First-principles data

| crystal | symmetry | theory | remark | CBM effective mass [mₑ] |
|---|---|---|---|---|
| In₆P₅As | Pmm2 | GGA-PBEsol | - | 0.03 |
| NaAgS | F-43m | GGA-PBEsol | doubtful: the gap is so narrow that the bands may be inverted | 0.05 |
| Ba₃Sr₃Te₂Se₄ | C2 | LAK | doubtful | 0.41 |
| In₂GaTeSe₂ | P3m1 | r2SCAN+SOC | doubtful: the gap is so narrow that the bands may be inverted | 0.12 |